DFT results

Nb2Sn3 (Cmce), (010) face, 10.1 Å film
functional: DFT-PBEsol
surface energy per unit area: 1.22 J m⁻²

K2Ag2TiS4 (C222), neutral antisite Ag on the Ti sublattice (Ag_Ti), 36-atom cell, from the pure elements
functional: SevenNet-0 (machine-learned potential)
E_form: 5.78 eV

Sr2Ta2O7 (C2/m)
functional: DFT-HSE06
mean nearest-neighbour (NN) distance of strontium for a coordination number of 6: 2.496 angstrom

Ba3Pd3Cu, (001)-oriented film, about 15 Å thick (on the ordered crystal's own axes), with Au for the outermost Pd
functional: vdW-DF-cx
DOS within ~0.2 eV of EF: 0.575 states/eV per atom